Task: estimate the LDA result for TiAl2SrO6 (space group P4/mmm).
Answer: calculated min. direct gap 0.883 eV

Task: estimate the rev-vdW-DF2 result for Al3GaSb4 (space group Amm2).
Answer: cell volume per atom 30.2 A^3/atom

Task: estimate the MACE-MPA-0 (machine-learned potential) result for Hg2Mn2S3Se (space group R3m) (remark: not the ground state).
Answer: lowest zone-center optical phonon frequency (negative if imaginary) 21.08 cm^-1

Task: estimate the PBEsol result for L12 Pt3Ag (space group Pm-3m) (+0.5% biaxial strain in the (110) plane) (remark: doubtful).
Answer: avg. Fermi velocity vF 4.010 10⁵ m/s